We ran r²SCAN on tetragonal MgSc₂In (space group P4/mmm, #123) and found that its cell length a is 4.582 Å, its length of lattice vector c is 4.281 Å, its crystal density is 4.232 g/cm^3 and its average nearest-neighbor distance is 3.135 Å.
When B3N2P (space group C222) is calculated with r²SCAN, the cell length a is 3.964 Å, the lattice parameter b is 11.84 Å, the length of lattice vector c is 3.962 Å, the crystal density is 3.265 g/cm^3, the average nearest-neighbor distance is 1.677 Å and the smallest first-neighbour distance of boron is 1.631 Å.
We ran r²SCAN on orthorhombic CdHgSTe (space group Pmm2, #25) and found that its cell length a is 4.436 Å, its lattice parameter b is 4.439 Å, its length of lattice vector c is 12.25 Å, its crystal density is 6.506 g/cm^3 and its average nearest-neighbor distance is 2.670 Å.
We ran r2SCAN+rVV10 on monoclinic HfSnS₂Se₂ (space group Pm, #6) and found that its cell length a is 6.098 Å, its lattice parameter b is 3.706 Å, its length of lattice vector c is 6.524 Å, its crystal density is 5.849 g/cm^3, its average nearest-neighbor distance is 2.580 Å and its ∠(a, c) of the conventional cell is 91.16 degrees.